Simulation summary

| compound | symmetry | theory | result |
|---|---|---|---|
| YMgCrS₄ | Imma | r2SCAN meta-GGA | energy above the convex hull 74 meV/atom; atomisation energy per atom 4.67 eV atom⁻¹; mass per unit volume 3.21 g/cm^3 |
| RbWOBr₄ | C2/m | r2SCAN+U+rVV10 | magnitude of ms(W) with SOC 0.44 μ_B |
| SrZrTe₄ | Cmcm | r2SCAN+rVV10 | (ρλ)_max (worst transport axis) 124 ×10⁻¹⁶ Ω m² |
| SrGdAuTe3 | Cmcm | r2SCAN+rVV10 | cell volume per atom 30 Å³/atom |
| Li₃Ni₂TiO₆ | C2/m | HSE06 hybrid DFT | calculated band-gap energy 0.0 eV |
| Ba₃BeZr₆Cl₁₈ | R-3c | r2SCAN+rVV10 | CBM effective mass 5.30 m₀ |
| PdTeO₄ | C2/c | r2SCAN meta-GGA | cell volume per atom 16 Å³/atom |
| Sr3NbO6 | P21/c | r2SCAN meta-GGA | magnetic moment 0.1 μ_B/atom |